Computed values

Within r2SCAN on r2SCAN+rVV10 geometries, a free-standing (001) film of 8 cation layers cut from monoclinic (P21/c) HfO2 (in-plane lattice relaxed, with areas as cut, bare) (remark: not checked against measurements) is found to have an E$_{surf}$ (mean of both faces) of 1.63 J m⁻², an energy above the bulk monoclinic (P21/c) polymorph of 335.8 meV per cation and a magnitude of the vacuum-level offset between the two faces of 0.00 eV.